* monoclinic Zr4Ni7PdSb4 (Pm), mid pair: DFT-r2SCAN density of states N(E) averaged over approximately E_F ± 0.4 eV 0.579 states/eV per atom, energy of the pair relative to the two isolated defects -0.035 eV